DFT results

## reaction Hhfac* → hfac* + H* on Ru(0001), Hhfac: hexafluoroacetylacetone (enol), hfac: hexafluoroacetylacetonate
harmonic transition-state theory on r2SCAN+rVV10//rev-vdW-DF2 results
remark: the same calculation in rev-vdW-DF2 missed its lab check on barriers
log10 k_fwd (s⁻¹) at 200 °C: 6.3
log10 k_fwd (s⁻¹) at 300 °C: 7.5
log10 k_fwd (s⁻¹) at 400 °C: 8.4
log10 kb (s⁻¹ per site, unit coverages) at 300 °C: 1.5
log10 of the reactive sticking probability at 300 °C: 0.0

## the reaction SiFCH3* → SiCH3* + F* on Mo(110)
harmonic transition-state theory on optB88-vdW//rev-vdW-DF2 results
remark: the same calculation in rev-vdW-DF2 missed its lab check on barriers
log10 k_fwd (s⁻¹) at 200 °C: 11.4
log10 k_fwd (s⁻¹) at 300 °C: 11.6
log10 k_fwd (s⁻¹) at 400 °C: 11.9
log10 kb (s⁻¹ per site, unit coverages) at 300 °C: 6.1